DFT results

Compound & Space group & Theory & Lowest optical-branch frequency at the BZ center (negative for an imaginary mode) [1/cm] \\
\hline
PbCu₇ & Fm3̄m, cubic & SevenNet-0 (machine-learned potential) & 34.34 \\